Simulation summary

compound, symmetry, case, functional, remark, result
24R-SiC, -, substitutional Cd impurity at the Si site (Cd_Si), "r²SCAN, against HSE06's band edges", -, "defect donor level below the conduction band edge 2.01 eV; acceptor ionisation energy (E_A − E_V) 1.14 eV; deepest defect energy level (above the VBM or below the CBM, whichever is closer) 1.14 eV; defect PL peak position 1.26 eV"
Ag2GeSeS2, #36, substitutional Nb impurity at the Ag site (Nb_Ag), "r²SCAN, against HSE06's band edges", -, "defect donor level below the conduction band edge 0.43 eV; acceptor ionisation energy (E_A − E_V) 1.45 eV; deepest defect energy level (above the VBM or below the CBM, whichever is closer) 0.57 eV"
Cu2GeTeS2, #44, substitutional W impurity at the Cu site (W_Cu), "r²SCAN, against HSE06's band edges", -, "defect donor level below the conduction band edge 0.44 eV; acceptor ionisation energy (E_A − E_V) 0.56 eV; deepest defect energy level (above the VBM or below the CBM, whichever is closer) 0.44 eV; defect PL peak position 0.00 eV; classical carrier capture barrier ΔE_b 0.00 eV"
GaMg2SbN4, #31, Cu interstitial (Cu_i), a hydrogen-like model (on r²SCAN's band mass), a hydrogen-like estimate, "defect donor level below the conduction band edge 0.03 eV; deepest defect energy level (above the VBM or below the CBM, whichever is closer) 0.03 eV"
MgBeSi2P4, I-4, B on Si's site, "r²SCAN, against HSE06's band edges", -, "defect donor level below the conduction band edge 1.38 eV; deepest defect energy level (above the VBM or below the CBM, whichever is closer) 0.59 eV; acceptor ionisation energy (E_A − E_V) 0.59 eV; classical carrier capture barrier ΔE_b 0.66 eV; acceptor-related emission peak energy 1.01 eV"
InBi3O6, #148, H interstitial (H_i), "r²SCAN, against HSE06's band edges", -, "defect donor level below the conduction band edge 0.93 eV; deepest defect energy level (above the VBM or below the CBM, whichever is closer) 0.93 eV; acceptor ionisation energy (E_A − E_V) 2.45 eV; H⁺ interstitial formation energy at the top of the valence band (chemical potential from H2 gas) -1.17 eV"
rock-salt ZnO, Fm-3m, interstitial Al, a hydrogen-like model (on r²SCAN's band mass), a hydrogen-like estimate, "defect donor level below the conduction band edge 0.01 eV; deepest defect energy level (above the VBM or below the CBM, whichever is closer) 0.04 eV"
MgSiO3, #60, S interstitial (S_i), "r²SCAN, against HSE06's band edges", -, "defect donor level below the conduction band edge 4.72 eV; acceptor ionisation energy (E_A − E_V) 3.92 eV; deepest defect energy level (above the VBM or below the CBM, whichever is closer) 2.71 eV"
MoY2O6, #15, S interstitial (S_i), "r²SCAN, against HSE06's band edges", -, "defect donor level below the conduction band edge 1.38 eV; acceptor ionisation energy (E_A − E_V) 2.42 eV; deepest defect energy level (above the VBM or below the CBM, whichever is closer) 1.43 eV"
BeZn3Se4, #215, substitutional Bi impurity at the Se site (Bi_Se), "r²SCAN, against HSE06's band edges", -, "defect donor level below the conduction band edge 2.17 eV; acceptor ionisation energy (E_A − E_V) 1.46 eV; deepest defect energy level (above the VBM or below the CBM, whichever is closer) 1.46 eV"
AlMg2AgTe4, #121, Ag self-interstitial (Ag_i), "r²SCAN+rVV10, against HSE06's band edges", -, "defect donor level below the conduction band edge 0.55 eV; acceptor ionisation energy (E_A − E_V) 2.32 eV; deepest defect energy level (above the VBM or below the CBM, whichever is closer) 0.55 eV"
MgZn2Te3, Cc, interstitial Na, "r²SCAN+rVV10, against HSE06's band edges", -, "defect donor level below the conduction band edge 0.34 eV; acceptor ionisation energy (E_A − E_V) 2.25 eV; deepest defect energy level (above the VBM or below the CBM, whichever is closer) 0.34 eV"